Computed values

| Crystal | System | Theory | Remark | Result |
|---|---|---|---|---|
| short-circuited SrRuO₃/PbTiO₃/SrRuO₃ (001) capacitor with a tetragonal P4mm film and RuO₂-terminated electrodes | 13 cation planes thick, ending in PbO, cubic perovskite SrRuO3 strained to fit the film, abrupt single-domain model, at the interface that the polarization points away from | r2SCAN+rVV10 | not checked against measurements | out-of-plane separation Δz between the film's outermost cations and the electrode's terminating plane 2.28 angstrom; first-layer buckling of the electrode 0.11 angstrom; net Bader charge on the half of the electrode adjacent to the interface -0.04 e/nm²; average Bader charge of the film's outermost O atoms -1.11 e; height of the film's outermost O atom relative to its last cation plane 0.26 angstrom |
| short-circuited Ti/wz-Ga₀.₆₇Sc₀.₃₃N/Ti heterostructure with all layers (0001)-oriented | 8 cation planes thick, ordered alloy with zigzag chains of the rarer cation, hcp Ti strained to fit the film, single domain, at the interface that the polarization points toward | r2SCAN+rVV10 | not checked against measurements; an electrode reconstructed; an interface reacted; the film reconstructed here | out-of-plane separation Δz between the film's outermost cations and the electrode's terminating plane 0.93 angstrom; first-layer buckling of the electrode 2.70 angstrom; net Bader charge on the half of the electrode adjacent to the interface 19.20 e/nm²; average Bader charge of the film's outermost N atoms -1.78 e; height of the film's outermost N atom relative to its last cation plane 0.59 angstrom |
| a shorted capacitor of polar (Pca21) Hf0.5Zr0.5O2 (001) between W(110) electrodes | 6 cation planes thick, ordered alloy, bcc W strained to fit the film, abrupt single-domain model, polarization counted from cubic fluorite, at the interface that the polarization points toward | r2SCAN+rVV10 | not checked against measurements | out-of-plane separation Δz between the film's outermost cations and the electrode's terminating plane 2.55 angstrom; first-layer buckling of the electrode 0.32 angstrom; net Bader charge on the half of the electrode adjacent to the interface -0.09 e/nm²; average Bader charge of the film's outermost O atoms -1.26 e; height of the film's outermost O atom relative to its last cation plane 0.89 angstrom |
| short-circuited Pt(111)/wurtzite Al₀.₆₇Sc₀.₃₃N(0001)/Pt(111) capacitor | 8 cation planes thick, ordered alloy with zigzag chains of the rarer cation, at +1% biaxial strain, fcc Pt strained to fit the film, abrupt single-domain model, at the interface that the polarization points away from | r2SCAN+rVV10 | not checked against measurements | out-of-plane separation Δz between the film's outermost cations and the electrode's terminating plane 2.55 angstrom; first-layer buckling of the electrode 0.41 angstrom; net Bader charge on the half of the electrode adjacent to the interface 0.49 e/nm²; average Bader charge of the film's outermost N atoms -1.83 e; height of the film's outermost N atom relative to its last cation plane 0.48 angstrom |
| short-circuited SrMoO₃/PbZr₀.₅Ti₀.₅O₃/SrMoO₃ (001) capacitor with a tetragonal P4mm film and SrO-terminated electrodes | 17 cation planes thick, ending in (Zr,Ti)O2, ordered alloy, cubic perovskite SrMoO3 strained to fit the film, abrupt single-domain model, at the interface that the polarization points away from | r2SCAN+rVV10 | not checked against measurements | out-of-plane separation Δz between the film's outermost cations and the electrode's terminating plane 2.13 angstrom; first-layer buckling of the electrode 0.36 angstrom; net Bader charge on the half of the electrode adjacent to the interface 2.99 e/nm²; average Bader charge of the film's outermost O atoms -1.34 e; height of the film's outermost O atom relative to its last cation plane 0.33 angstrom |
| tetragonal (P4mm) KNbO₃(001) sandwiched between short-circuited Au(001) electrodes | 17 cation planes thick, ending in KO, fcc Au strained to fit the film, abrupt single-domain model, at the interface that the polarization points away from | r2SCAN+rVV10 | not checked against measurements | out-of-plane separation Δz between the film's outermost cations and the electrode's terminating plane 2.63 angstrom; first-layer buckling of the electrode 0.61 angstrom; net Bader charge on the half of the electrode adjacent to the interface 1.41 e/nm²; average Bader charge of the film's outermost O atoms -1.08 e; height of the film's outermost O atom relative to its last cation plane 0.27 angstrom |
| tetragonal (P4mm) PbTiO₃(001) sandwiched between short-circuited Pt(001) electrodes | 25 cation planes thick, ending in PbO, fcc Pt strained to fit the film, abrupt single-domain model, at the interface that the polarization points toward | r2SCAN+rVV10 | not checked against measurements | out-of-plane separation Δz between the film's outermost cations and the electrode's terminating plane 2.68 angstrom; first-layer buckling of the electrode 0.04 angstrom; net Bader charge on the half of the electrode adjacent to the interface -2.11 e/nm²; average Bader charge of the film's outermost O atoms -1.16 e; height of the film's outermost O atom relative to its last cation plane -0.48 angstrom |
| a shorted capacitor of polar (Pca21) Hf0.5Zr0.5O2 (001) between Cu(111) electrodes | 8 cation planes thick, ordered alloy, fcc Cu strained to fit the film, abrupt single-domain model, polarization counted from cubic fluorite, at the interface that the polarization points away from | r2SCAN+rVV10 | not checked against measurements | out-of-plane separation Δz between the film's outermost cations and the electrode's terminating plane 2.89 angstrom; first-layer buckling of the electrode 0.59 angstrom; net Bader charge on the half of the electrode adjacent to the interface 2.47 e/nm²; average Bader charge of the film's outermost O atoms -1.25 e; height of the film's outermost O atom relative to its last cation plane 1.70 angstrom |
| short-circuited NiSi₂/o-ZrO₂/NiSi₂ heterostructure (polar Pca2_1 phase, Si-terminated electrodes, all layers (111)-oriented) | 6 cation planes thick, fluorite-type NiSi2 strained to fit the film, abrupt single-domain model, polarization counted from cubic fluorite, at the interface that the polarization points toward | r2SCAN+rVV10 | not checked against measurements; the electrode is strained by up to 5.6% | out-of-plane separation Δz between the film's outermost cations and the electrode's terminating plane 2.47 angstrom; first-layer buckling of the electrode 0.09 angstrom; net Bader charge on the half of the electrode adjacent to the interface 0.58 e/nm²; average Bader charge of the film's outermost O atoms -1.42 e; height of the film's outermost O atom relative to its last cation plane 0.98 angstrom |
| shorted parallel-plate capacitor made of (0001)-oriented WZ AlN and (111)-oriented, titanium-terminated TiN electrodes | 12 cation planes thick, rock-salt TiN strained to fit the film, abrupt single-domain model, at the interface that the polarization points away from | r2SCAN+rVV10 | not checked against measurements | out-of-plane separation Δz between the film's outermost cations and the electrode's terminating plane 2.62 angstrom; first-layer buckling of the electrode 0.00 angstrom; net Bader charge on the half of the electrode adjacent to the interface 5.34 e/nm²; average Bader charge of the film's outermost N atoms -2.28 e; height of the film's outermost N atom relative to its last cation plane 0.58 angstrom |
| a shorted capacitor of tetragonal (P4mm) PbTiO3 (001) between MoO2-ended SrMoO3(001) electrodes | 17 cation planes thick, ending in PbO, cubic perovskite SrMoO3 strained to fit the film, abrupt single-domain model, at the interface that the polarization points away from | r2SCAN+rVV10 | not checked against measurements | out-of-plane separation Δz between the film's outermost cations and the electrode's terminating plane 2.39 angstrom; first-layer buckling of the electrode 0.10 angstrom; net Bader charge on the half of the electrode adjacent to the interface 1.19 e/nm²; average Bader charge of the film's outermost O atoms -1.16 e; height of the film's outermost O atom relative to its last cation plane 0.38 angstrom |
| a shorted capacitor of polar (Pca21) Hf0.5Zr0.5O2 (111) between Ru(0001) electrodes | 6 cation planes thick, ordered alloy, at -2% biaxial strain, hcp Ru strained to fit the film, abrupt single-domain model, polarization counted from cubic fluorite, at the interface that the polarization points toward | r2SCAN+rVV10 | not checked against measurements | out-of-plane separation Δz between the film's outermost cations and the electrode's terminating plane 2.84 angstrom; first-layer buckling of the electrode 0.17 angstrom; net Bader charge on the half of the electrode adjacent to the interface -0.84 e/nm²; average Bader charge of the film's outermost O atoms -1.28 e; height of the film's outermost O atom relative to its last cation plane 0.82 angstrom |